Computed values

- wurtzite GaN, Rhᵢ defect, charge +1, spin 1, about C3v symmetry, nucleus: Ga with 4 N at 1.94 to 1.96 Å, 3.95 Å from the atom with the most spin, mean of 3 alike: HSE06 hybrid DFT (remark: the isotropic part lacks core polarization) gallium-69 hyperfine parameter along the principal axis of weakest coupling 19.2 MHz, ⁶⁹Ga principal hyperfine coupling constant (second largest in magnitude) 19.6 MHz, largest-magnitude principal value of the ⁶⁹Ga hyperfine tensor 26.2 MHz